Compound	Space group	System	Method	Remark	Result
HfW2N3	I4/mmm	-	r2SCAN+SOC	doubtful	density of states within about 0.2 eV of the Fermi level 0.493 states/eV per atom
ordered NiS0.5Te0.5	R3m	(0001)-plane biaxial strain: -1.2%	PBE+D3(BJ)	-	density of states within about 0.2 eV of the Fermi level 0.574 states/eV per atom; mean Fermi velocity 5.281 10⁵ m/s; energy relative to the unstrained cell 2.656 meV/atom; mean in-plane stress, positive in tension -1.950 GPa
B2 NbRu	Pm-3m	-	AM05	-	density of states within about 0.2 eV of the Fermi level 1.530 states/eV per atom; mean Fermi velocity 3.454 10⁵ m/s
ZrMoN2	P-6m2	(0001)-plane biaxial strain: +0.5%	GGA-PBE	-	density of states within about 0.2 eV of the Fermi level 0.257 states/eV per atom; mean Fermi velocity 2.447 10⁵ m/s